Calculated properties

TlSe-type InKS₂, at 300 K; DFT-r2SCAN; lattice contribution to the thermal conductivity: 2.6 W m-1 K-1; isotope-pure lattice thermal conductivity (LTC): 2.6 W m-1 K-1; lattice thermal conductivity at a grain size of 100 nm: 2.0 W m-1 K-1; thermal diffusivity due to phonons: 1.7 mm²/s; volumetric heat capacity at constant volume: 1.51 MJ/(m³ K); heat-capacity-weighted anharmonic phonon linewidth as a percentage of frequency: 4.0
La₂ScVS₆ (lanthanum scandium vanadium sulfide) (P2₁/c), at 300 K; DFT-r2SCAN; phononic part of the thermal conductivity for heat flow along the crystallographic a axis: 2.0 W m-1 K-1; lattice thermal conductivity along the b axis: 2.6 W m-1 K-1; c-axis phonon thermal conductivity k_ph: 2.9 W m-1 K-1
TiAuIn intermetallic (F-43m), at 600 K; DFT-r2SCAN; lattice contribution to the thermal conductivity: 6.1 W m-1 K-1; isotope-pure lattice thermal conductivity (LTC): 6.1 W m-1 K-1; lattice thermal conductivity at a grain size of 100 nm: 3.3 W m-1 K-1; thermal diffusivity due to phonons: 3.1 mm²/s; volumetric heat capacity at constant volume: 1.97 MJ/(m³ K); heat-capacity-weighted anharmonic phonon linewidth as a percentage of frequency: 1.8
GePtTe (P2₁3), at 600 K; DFT-r2SCAN; lattice contribution to the thermal conductivity: 7.1 W m-1 K-1; isotope-pure lattice thermal conductivity (LTC): 7.1 W m-1 K-1; lattice thermal conductivity at a grain size of 100 nm: 4.3 W m-1 K-1; thermal diffusivity due to phonons: 3.6 mm²/s; volumetric heat capacity at constant volume: 1.97 MJ/(m³ K); heat-capacity-weighted anharmonic phonon linewidth as a percentage of frequency: 0.78
Ca₂CdP₂ (calcium cadmium phosphide) (Cmc2₁), at 300 K; DFT-r2SCAN; lattice contribution to the thermal conductivity: 2.7 W m-1 K-1; isotope-pure lattice thermal conductivity (LTC): 2.7 W m-1 K-1; lattice thermal conductivity at a grain size of 100 nm: 1.7 W m-1 K-1; thermal diffusivity due to phonons: 1.6 mm²/s; volumetric heat capacity at constant volume: 1.62 MJ/(m³ K); heat-capacity-weighted anharmonic phonon linewidth as a percentage of frequency: 2.1
Ca₂CrO₆Sb (P2₁/c), at 300 K; r2SCAN+U; phononic part of the thermal conductivity for heat flow along the crystallographic a axis: 8.0 W m-1 K-1; lattice thermal conductivity along the b axis: 7.6 W m-1 K-1; c-axis phonon thermal conductivity k_ph: 8.2 W m-1 K-1
AgCrTe₂ (silver chromium telluride) (R3m), at 300 K; r2SCAN+rVV10; lattice contribution to the thermal conductivity: 1.3 W m-1 K-1; isotope-pure lattice thermal conductivity (LTC): 1.3 W m-1 K-1; lattice thermal conductivity at a grain size of 100 nm: 0.74 W m-1 K-1; thermal diffusivity due to phonons: 0.86 mm²/s; volumetric heat capacity at constant volume: 1.54 MJ/(m³ K); heat-capacity-weighted anharmonic phonon linewidth as a percentage of frequency: 6.3
ZnIn₂SnO₆ (zinc indium tin oxide) (R3), at 600 K; DFT-r2SCAN; lattice contribution to the thermal conductivity: 3.4 W m-1 K-1; isotope-pure lattice thermal conductivity (LTC): 3.4 W m-1 K-1; lattice thermal conductivity at a grain size of 100 nm: 2.6 W m-1 K-1; thermal diffusivity due to phonons: 1.1 mm²/s; volumetric heat capacity at constant volume: 3.22 MJ/(m³ K); heat-capacity-weighted anharmonic phonon linewidth as a percentage of frequency: 4.7
Br₂NbS₂ (P-1), at 300 K; r2SCAN+rVV10; phononic part of the thermal conductivity for heat flow along the crystallographic a axis: 7.5 W m-1 K-1; lattice thermal conductivity along the b axis: 7.3 W m-1 K-1; c-axis phonon thermal conductivity k_ph: 2.0 W m-1 K-1
wurtzite BeTe (P6₃mc), at 300 K; DFT-r2SCAN; lattice contribution to the thermal conductivity: 60 W m-1 K-1; isotope-pure lattice thermal conductivity (LTC): 120 W m-1 K-1; lattice thermal conductivity at a grain size of 100 nm: 23 W m-1 K-1; thermal diffusivity due to phonons: 40 mm²/s; volumetric heat capacity at constant volume: 1.52 MJ/(m³ K); heat-capacity-weighted anharmonic phonon linewidth as a percentage of frequency: 0.25
GeO2 (I-42d), at 600 K; DFT-r2SCAN; phononic part of the thermal conductivity for heat flow along the crystallographic a axis: 4.4 W m-1 K-1; lattice thermal conductivity along the b axis: 4.4 W m-1 K-1; c-axis phonon thermal conductivity k_ph: 3.0 W m-1 K-1
Ba₃Rh₂O₉ (barium rhodium oxide) (R-3c), at 600 K; DFT-r2SCAN; phononic part of the thermal conductivity for heat flow along the crystallographic a axis: 1.3 W m-1 K-1; lattice thermal conductivity along the b axis: 1.3 W m-1 K-1; c-axis phonon thermal conductivity k_ph: 1.2 W m-1 K-1